compound	case	theory	remark	result
isolated neutral Ga–I atom pair	lowest-energy spin-unrestricted solution found	scalar-relativistic Hartree-Fock	unlike r2SCAN's	twice the total spin projection (2S_z) at 0.6 Å 2
isolated neutral As–Mo atom pair	lowest-energy spin-unrestricted solution found	scalar-relativistic CCSD(T)	unlike r2SCAN's	twice the total spin projection (2S_z) at 1.3 Å 1
an isolated pair of neutral Ge and Cd atoms	lowest electronic state found, spin-unrestricted	scalar-relativistic ωB97M-V	the basis may hold a barely bound electron too tightly; unlike r2SCAN's	twice the total spin projection (2S_z) at 0.35 Å 2
isolated neutral He–Ne atom pair	lowest-energy spin-unrestricted solution found	scalar-relativistic r2SCAN	-	twice the total spin projection (2S_z) at 2 Å 0.00; twice the total spin projection (2S_z) at 2.2 Å 0.00; twice the total spin projection (2S_z) at 2.4 Å 0.00
isolated neutral Ba–Ir atom pair	lowest-energy spin-unrestricted solution found	scalar-relativistic r2SCAN	-	twice the total spin projection (2S_z) at 1.6 Å 1; twice the total spin projection (2S_z) at 1.8 Å 1; twice the total spin projection (2S_z) at 2 Å 1; twice the total spin projection (2S_z) at 2.2 Å 1
isolated neutral Sb–Au atom pair	lowest-energy spin-unrestricted solution found	scalar-relativistic ωB97M-V	unlike r2SCAN's	twice the total spin projection (2S_z) at 0.4 Å 0.00
isolated neutral Ti–Pb atom pair	lowest-energy spin-unrestricted solution found	scalar-relativistic LDA	unlike r2SCAN's	twice the total spin projection (2S_z) at 1.8 Å 0.00; twice the total spin projection (2S_z) at 2 Å 0.00; twice the total spin projection (2S_z) at 2.2 Å 0.00
isolated neutral Na–V atom pair	lowest-energy spin-unrestricted solution found	scalar-relativistic CCSD(T)	unlike r2SCAN's	twice the total spin projection (2S_z) at 0.9 Å 0.00
an isolated pair of neutral N and Br atoms	lowest electronic state found, spin-unrestricted	scalar-relativistic CCSD(T)	unlike r2SCAN's	twice the total spin projection (2S_z) at 0.6 Å 0.00
isolated neutral V–Rb atom pair	lowest-energy spin-unrestricted solution found	scalar-relativistic ωB97M-V	unlike r2SCAN's	twice the total spin projection (2S_z) at 2 Å 4; twice the total spin projection (2S_z) at 2.2 Å 4; twice the total spin projection (2S_z) at 2.4 Å 4
isolated neutral In–Re atom pair	lowest-energy spin-unrestricted solution found	scalar-relativistic CCSD(T)	unlike r2SCAN's	twice the total spin projection (2S_z) at 1.2 Å 0.00; twice the total spin projection (2S_z) at 1.4 Å 0.00
isolated neutral Rh–Tl atom pair	lowest-energy spin-unrestricted solution found	scalar-relativistic r2SCAN	-	twice the total spin projection (2S_z) at 0.4 Å 2; twice the total spin projection (2S_z) at 0.45 Å 2; twice the total spin projection (2S_z) at 0.6 Å 0.00; twice the total spin projection (2S_z) at 0.7 Å 0.00; twice the total spin projection (2S_z) at 0.8 Å 0.00; twice the total spin projection (2S_z) at 0.9 Å 0.00
isolated neutral Ag–Ir atom pair	lowest-energy spin-unrestricted solution found	scalar-relativistic ωB97M-V	unlike r2SCAN's	twice the total spin projection (2S_z) at 1.6 Å 0.00
isolated neutral N–Pb atom pair	lowest-energy spin-unrestricted solution found	scalar-relativistic r2SCAN	-	twice the total spin projection (2S_z) at 0.2 Å 1; twice the total spin projection (2S_z) at 0.25 Å 1; twice the total spin projection (2S_z) at 0.3 Å 1; twice the total spin projection (2S_z) at 0.35 Å 1; twice the total spin projection (2S_z) at 0.4 Å 1; twice the total spin projection (2S_z) at 0.45 Å 1
isolated neutral K–Sc atom pair	lowest-energy spin-unrestricted solution found	scalar-relativistic r2SCAN	spin-contaminated, so the true ground state's may differ	twice the total spin projection (2S_z) at 0.5 Å 0.00
isolated neutral P–I atom pair	lowest-energy spin-unrestricted solution found	scalar-relativistic r2SCAN	-	twice the total spin projection (2S_z) at 1.2 Å 2; twice the total spin projection (2S_z) at 1.3 Å 2; twice the total spin projection (2S_z) at 1.4 Å 2; twice the total spin projection (2S_z) at 1.5 Å 2; twice the total spin projection (2S_z) at 1.6 Å 2; twice the total spin projection (2S_z) at 1.8 Å 2
an isolated pair of neutral O and K atoms	lowest electronic state found, spin-unrestricted	scalar-relativistic r2SCAN	-	twice the total spin projection (2S_z) at 0.8 Å 1; twice the total spin projection (2S_z) at 0.9 Å 1; twice the total spin projection (2S_z) at 1 Å 1; twice the total spin projection (2S_z) at 1.1 Å 1; twice the total spin projection (2S_z) at 1.2 Å 1; twice the total spin projection (2S_z) at 1.3 Å 1
isolated neutral Mo–Sn atom pair	lowest-energy spin-unrestricted solution found	scalar-relativistic r2SCAN	-	twice the total spin projection (2S_z) at 0.8 Å 0.00; twice the total spin projection (2S_z) at 0.9 Å 0.00; twice the total spin projection (2S_z) at 1 Å 0.00; twice the total spin projection (2S_z) at 1.1 Å 0.00; twice the total spin projection (2S_z) at 1.2 Å 0.00; twice the total spin projection (2S_z) at 1.3 Å 0.00
isolated neutral O–Mn atom pair	lowest-energy spin-unrestricted solution found	scalar-relativistic r2SCAN	-	twice the total spin projection (2S_z) at 0.125 Å 3; twice the total spin projection (2S_z) at 0.15 Å 3; twice the total spin projection (2S_z) at 0.2 Å 1; twice the total spin projection (2S_z) at 0.25 Å 1; twice the total spin projection (2S_z) at 0.3 Å 1; twice the total spin projection (2S_z) at 0.35 Å 1
isolated neutral Sn–Hg atom pair	lowest-energy spin-unrestricted solution found	scalar-relativistic r2SCAN	-	twice the total spin projection (2S_z) at 1.5 Å 2; twice the total spin projection (2S_z) at 1.6 Å 2; twice the total spin projection (2S_z) at 1.8 Å 2; twice the total spin projection (2S_z) at 2 Å 2; twice the total spin projection (2S_z) at 2.2 Å 2; twice the total spin projection (2S_z) at 2.4 Å 2
an isolated pair of neutral Fe and In atoms	lowest electronic state found, spin-unrestricted	scalar-relativistic r2SCAN	-	twice the total spin projection (2S_z) at 0.8 Å 1; twice the total spin projection (2S_z) at 1 Å 5; twice the total spin projection (2S_z) at 1.1 Å 5; twice the total spin projection (2S_z) at 2 Å 3
an isolated pair of neutral O and S atoms	lowest electronic state found, spin-unrestricted	scalar-relativistic MP2	unlike r2SCAN's	twice the total spin projection (2S_z) at 0.1 Å 0.00
isolated neutral Hf–Pt atom pair	lowest-energy spin-unrestricted solution found	scalar-relativistic r2SCAN	spin-contaminated, so the true ground state's may differ	twice the total spin projection (2S_z) at 0.8 Å 2; twice the total spin projection (2S_z) at 1.5 Å 0.00; twice the total spin projection (2S_z) at 1.6 Å 0.00; twice the total spin projection (2S_z) at 1.8 Å 0.00; twice the total spin projection (2S_z) at 2 Å 0.00
isolated neutral Mg–Y atom pair	lowest-energy spin-unrestricted solution found	scalar-relativistic CCSD(T)	unlike r2SCAN's	twice the total spin projection (2S_z) at 1.6 Å 1; twice the total spin projection (2S_z) at 2.8 Å 1
an isolated pair of neutral Mo and Bi atoms	lowest electronic state found, spin-unrestricted	scalar-relativistic PBE0	unlike r2SCAN's	twice the total spin projection (2S_z) at 0.5 Å 3
isolated neutral Zr–Nb atom pair	lowest-energy spin-unrestricted solution found	scalar-relativistic r2SCAN	-	twice the total spin projection (2S_z) at 0.3 Å 1; twice the total spin projection (2S_z) at 0.4 Å 1; twice the total spin projection (2S_z) at 0.45 Å 1; twice the total spin projection (2S_z) at 0.5 Å 1; twice the total spin projection (2S_z) at 0.6 Å 1; twice the total spin projection (2S_z) at 0.7 Å 1
isolated neutral Na–Os atom pair	lowest-energy spin-unrestricted solution found	scalar-relativistic LDA	unlike r2SCAN's	twice the total spin projection (2S_z) at 0.6 Å 1
isolated neutral Br–Nb atom pair	lowest-energy spin-unrestricted solution found	scalar-relativistic r2SCAN	spin-contaminated, so the true ground state's may differ	twice the total spin projection (2S_z) at 0.3 Å 0.00; twice the total spin projection (2S_z) at 1.3 Å 0.00; twice the total spin projection (2S_z) at 1.4 Å 0.00; twice the total spin projection (2S_z) at 1.5 Å 0.00; twice the total spin projection (2S_z) at 1.6 Å 0.00
an isolated pair of neutral Rb and Sb atoms	lowest electronic state found, spin-unrestricted	scalar-relativistic Hartree-Fock	unlike r2SCAN's	twice the total spin projection (2S_z) at 0.5 Å 6; twice the total spin projection (2S_z) at 0.7 Å 2
isolated neutral Ar–Rb atom pair	lowest-energy spin-unrestricted solution found	scalar-relativistic ωB97M-V	unlike r2SCAN's	twice the total spin projection (2S_z) at 1.1 Å 1
an isolated pair of neutral Kr and Ir atoms	lowest electronic state found, spin-unrestricted	scalar-relativistic CCSD(T)	unlike r2SCAN's	twice the total spin projection (2S_z) at 2.4 Å 1
isolated neutral Sb–Lu atom pair	lowest-energy spin-unrestricted solution found	scalar-relativistic CCSD(T)	unlike r2SCAN's	twice the total spin projection (2S_z) at 1.3 Å 0.00; twice the total spin projection (2S_z) at 1.4 Å 0.00